Simulation summary

When a surface O atom (bonded to 2 Hf, and to Hf of the adsorbate; 0.5 Å below the adsorbate-free surface's top heavy atom; one of 2 alike) beside the adsorbed product of the step O-H* + (O)2Hf(NEtMe)2* → (O)3Hf(NEtMe)* + HNEtMe (earlier: Hf(NEtMe)4 binds at O-H and loses NEtMe as HNEtMe, then the grafted group loses NEtMe as HNEtMe to another O-H) on HfO2(-111) (monoclinic, hydroxylated, 2.3 terminal OH nm⁻² + 2.3 bridging OH nm⁻²) (surface concentration Γ = 0.76 nm⁻²) is calculated with r2SCAN on r2SCAN+rVV10 geometries (remark: the product may have lower forms), the Bader charge of O (ground state) is -1.29 e, the Bader charge of O (with the core hole, counting its charge) is -0.78 e and the range of the initial-state O 1s shifts over the like atoms (highest less lowest) is 0.28 eV.